First-principles data

Calculations on dissociation of adsorbed AlF2I into AlF2* and I* on Al-terminated Al3Ta(110) with harmonic transition-state theory on rev-vdW-DF2 (remark: this method missed its lab check on barriers) yield a log₁₀ of the forward rate constant kf (s⁻¹) at 200 °C of 7.0, a log₁₀ of the forward rate constant kf (s⁻¹) at 300 °C of 8.1, a log₁₀ of the forward rate constant kf (s⁻¹) at 400 °C of 8.8, a 300 °C reverse rate constant per site at unit coverages, log10(k/s⁻¹) of 11.8 and a log10 of the fraction of gas-phase collisions with the surface that lead to reaction at 300 °C of 0.0.

With r2SCAN+rVV10, we obtain for the reaction N2H4 → NHNH2* + H* (dissociative adsorption) on Mo(110) with an ordered (2×1) O adlayer in triply coordinated sites at θ = 1/2 (1.12 nm² cell) (remark: this method missed its lab check on barriers) an Ea from the adsorbed state of 0.64 eV, a relative energy of the transition state (zero = separated reactants) of -1.08 eV and a backward reaction barrier of 0.77 eV.

Calculations on interstitial H next to interstitial H in α-Al2O3 (R-3c) (charge -1, spin 1/2, about C1 symmetry, nucleus: Al with 6 O at 1.87 to 2.00 Å and 1 H at 1.91 Å, 1.91 Å from the atom with the most spin) with PBEsol on HSE06 geometries (remark: this charge is never the stable one; the isotropic part lacks core polarization) yield an isotropic hyperfine parameter a for ²⁷Al of -16.5 MHz and a ²⁷Al anisotropic hyperfine constant b (A∥ = a + 2b) of 3.46 MHz.

With r2SCAN+rVV10, we obtain for the etch step *Ti + *OH + HCl(g) + H2O(g) → *Ti-Cl + H2O(g) + H2O(g) (HCl turning OH into H2O, with H2O as the proton's relay) on hydroxylated anatase TiO2(001) with 4.7 μ1-OH per nm² (1.28 nm² cell) a d(Ti–Cl) of the new bond in the product of 2.30 angstrom.

With ωB97X-D3(BJ), we obtain for the gas-phase oxidative addition of HI to W(CO)5 to form WHI(CO)5 a ΔrS(298 K, 1 bar) of -140.3 J/(mol K) and a ZPE contribution to the enthalpy of reaction of 7.7 kJ mol⁻¹.

With ωB97M-V//ωB97X-D3(BJ), we obtain for the gas-phase dissociative electron attachment e⁻ + Mg(OH)(OMe) → Mg(OH)⁻ + OCH3 (remark: not checked against measurements) an Eth (thermochemical, 0 K) of 2.87 eV.

With rev-vdW-DF2, we obtain for the Ru(C2H4) adsorbate on Ru(10-11) a Bader charge on the adsorbate (net) of 0.02 e, a ΔΦ (after minus before adsorption) at one adsorbate per 0.93 nm² of -0.53 eV and a top harmonic vibrational frequency of the adsorbed species of 3099 cm^-1.

With transition-state theory on ωB97M-V//r2SCAN+rVV10, we obtain for the reaction [C4H10O3P]H* + HfCp(NMe2)3 → [C4H10O3P]Hf(C5H5)(NMe2)2* + HNMe2 (HfCp(NMe2)3 = (cyclopentadienyl)tris(dimethylamido)hafnium) at a full inhibitor layer of butylphosphonic acid (bound by BuPO3H2 + OH* → PC4H10O3* + H2O; 3.3 per nm²) on amorphous HfO2 surface with an OH density of 6.7 nm⁻² (1.19 nm² cell, gas at 10 Pa) (remark: not checked against measurements; from a constrained structure, not a true saddle; one patch of a glass that a learned potential made; the top may be a constrained point on the way into the layer; with estimated vibrations) an Arrhenius activation energy at 250 °C, relative to the adsorbed state of 0.08 eV, a log k (base 10, k in s⁻¹) for the surface reaction from the adsorbed state at 250 °C of 7.3, a log10(k_rev/s⁻¹) at 250 °C of 9.2 and a log10 of the reactive sticking coefficient at 250 °C of -3.5.

With r2SCAN ΔSCF on r2SCAN+rVV10 geometries, we obtain for a Cl atom (in BCl; bonded to B) of reacted BCl3 (split into BCl (on W) and 2 × Cl (on W)) on adsorbate-free W (110) facet (coverage 0.88 per nm²) (remark: its lab check passed, but had no case like this; other products may be lower) a BE(Cl 2p3/2) relative to the Fermi edge with single-line experimental calibration of 198.43 eV.

With optB88-vdW//rev-vdW-DF2, we obtain for the Ta(NH2)F*-to-Ta(HF)(NH)* step on an ε-TaN(10-11) slab terminated by N atoms (remark: this method puts whole depositions too far uphill) a ΔEr (each adsorbed species calculated separately) of 2.11 eV.

Calculations on the gas-phase dissociative ionization e⁻ + BF(OH) → BF⁺ + OH + 2 e⁻ with r2SCAN-D4//ωB97X-D3(BJ) (remark: not checked against measurements) yield an Eth (thermochemical, 0 K) of 15.04 eV.

With rev-vdW-DF2, we obtain for SiCl3I* decomposition to SiCl2I* + Cl* on the Si termination of C49-TiSi2(021) in the a < c < b cell setting (remark: this method missed its lab check) a forward activation barrier from the adsorbed reactant of 0.51 eV and a TS energy vs. gas-phase reactant of 0.07 eV.

Calculations on a Zn atom (neighbours O at 2.00, 2.05, 2.12, 2.19 and 2.33 Å; H at 1.67 Å; nearest metal Ga at 2.82 Å; 1.67 Å from the defect) at interstitial H (charge -1; as H on metal; nearest metals Zn at 1.7 Å, Ga at 1.8 Å, Zn at 2.2 Å, Ga at 2.9 Å and Ga at 3.1 Å) in low-density amorphous InGaZnO4 (5.53 g/cm³) with LAK on r2SCAN geometries (remark: such values missed their lab check; a learned potential made the glass; usually not the lowest form at this charge; the sign means little, as η is near 1) yield a ⁶⁷Zn quadrupolar coupling constant C_Q of 14.7 MHz and a quadrupole asymmetry parameter η of 0.96.

With DFT (r2SCAN), we obtain for a substitutional Zn impurity next to a substitutional C impurity in silicon-I (charge 0, C3v symmetry, atom: the defect's C, with 3 Si and 1 Zn as neighbours) (remark: a nearby empty level may soften the modes too much; another spin is lower in r2SCAN) an Einstein frequency along the stiffest axis (all other atoms fixed) of 598 cm^-1, a second-highest vibrational wavenumber from the single-atom partial Hessian (all other atoms frozen) of 592 cm^-1 and a ν̃_E (softest axis, all other atoms fixed) of 502 cm^-1.

Calculations on Cl at the Σ9 (221)[1-10] symmetric tilt boundary in face-centred cubic Ir (substituting for Ir, 1.13 solute atoms per nm²) with DFT (r2SCAN) yield a minimum Cl–Ir separation of 2.37 angstrom, a q_Bader(Cl solute) of -0.34 e and a change in grain boundary normal expansion with respect to the clean boundary of 0.02 angstrom.

With r2SCAN+rVV10, we obtain for a freestanding (101)-oriented tetragonal Hf0.5Zr0.5O2 (P42/nmc) thin film with a thickness of 5 cation layers (indexed on a 3.6 × 3.6 × 5.2 Å cell, Hf and Zr in alternate planes, with 4 × (O added as a peroxide) on each face per 45 Å² cell) (remark: not checked against measurements; it may have no barrier to the lower form; only metastable) a mean bond length of peroxide O bound to 3 cations (at the face with the higher vacuum level) of 2.28 Å and a mean Bader charge of peroxide O bound to 3 cations (at the face with the higher vacuum level) of -0.71 e.